With HSE06 on r²SCAN geometries, we obtain for an O atom (bonded to 1 In, 1 Ga and 2 Zn; 2.59 Å from the defect) at an O vacancy holding two H (charge 0; as two H on metals; the missing O was bonded to 2 In, 1 Ga and 1 Zn; nearest metals In at 2.1 Å, Zn at 2.2 Å, Ga at 2.3 Å, In at 2.6 Å and Zn at 3.0 Å) in amorphous InGaZnO4 (remark: such values missed their lab check; a learned potential made the glass) a ¹⁷O quadrupole coupling C_Q (eQV_zz/h) of -2.71 MHz.